Calculated properties

- monoclinic HfO2 (P21/c), Zr on Hf's site next to interstitial Cu, charge 0, spin 1/2, about C1 symmetry, nucleus: Cu with 3 O at 1.95 to 2.19 Å, 1 Zr at 2.55 Å and 3 Hf at 2.63 to 2.74 Å, part of the defect, 2.55 Å from the atom with the most spin: PBEsol on HSE06 geometries (remark: not checked against measurements; this charge is never the stable one) ⁶³Cu NQCC (eQV_zz/h) -33.2 MHz